Simulation summary

trigonal HgZn$_{3}$Se$_{4}$ (mercury zinc selenide) (space group P3m1) by PBEsol+U -> hole eff. mass (directional harmonic avg.) 0.202 m_0